BaSr3Cu2As2O2 (space group No. 6) was studied in AM05 (remark: doubtful: it includes the strain energy of another functional's geometry), where its energy of mixing from Ba2CuAsO and Sr2CuAsO in the P21/m structure equals 17.37 meV/atom.